Simulation summary

At the DFT-LDA level, Cu2HgSe2SiTe2 in #5 (remark: doubtful: differences from other cells or methods may come from unequal k-meshes, smearings or other settings) shows a frequency of the lowest Γ-point optical mode (negative values denote imaginary frequencies) of 38.49 cm⁻¹. At the HSE06 hybrid DFT level, KAuSe (potassium gold selenide) in #63 shows a frequency of the lowest Γ-point optical mode (negative values denote imaginary frequencies) of 18.64 cm⁻¹.